Computed values

At the transition-state theory on HSE06-D3(BJ)//r2SCAN+rVV10 level, the etch step (*Si)3SiH + CF2(g) → (*Si)2SiH-CF2-*Si (CF2 inserting into the Si-Si back bond) on Si(111) terminated with one H per outermost Si atom (1.15 nm² supercell) (remark: r2SCAN+rVV10 missed its lab check on barriers) shows a log10 of the reaction rate per free site (s⁻¹) from the gas at 1 Torr and 25 °C of -9.6, a log10 of the reaction rate per free site (s⁻¹) from the gas at 1 Torr and 250 °C of -5.1, a log10 of the reaction rate per free site (s⁻¹) from the gas at 1 Torr and 600 °C of -2.5 and a log10 k (k in s⁻¹) at 25 °C, starting from the adsorbed state of -1.2.